Q: What does optB86b-vdW give for the hafnium zirconium oxide Hf₅ZrO₆ [P6̄, no. 174] (remark: doubtful: it includes the strain energy of another functional's geometry)?
A: The mixing energy relative to ZrO and HfO in the P6̄2m structure is -2.249 meV per atom.